DFT results

wurtzite AlN, germanium substituting for aluminum next to interstitial hydrogen, charge -1, spin 1/2, about Cs symmetry, nucleus: Al with 4 N at 1.87 to 1.90 Å, 6.23 Å from the atom with the most spin, mean of 2 alike by HSE06 hybrid DFT (remark: this charge is never the stable one; rough, as it's sensitive to the k-mesh; the isotropic part lacks core polarization) => isotropic ²⁷Al hyperfine coupling a 7.44 MHz, axial ²⁷Al hyperfine coupling b (A∥ = a + 2b) 0.14 MHz